First-principles data

crystal & symmetry & system & method & remark & Sn 3d XPS chemical shift vs. Sn on the Ge site (q = 0) [eV] \\
\hline
diamond-cubic Ge & Fd-3m & Sb on Ge's site next to Sn on Ge's site, at the measured lattice, charge +1, atom: Sn with 3 Ge at 2.58 Å and 1 Sb at 2.76 Å, part of the defect & HSE06 ΔSCF on r²SCAN geometries & such values missed their lab check, which had only other elements; one k-point can split like atoms by about 0.3 eV & 0.44 \\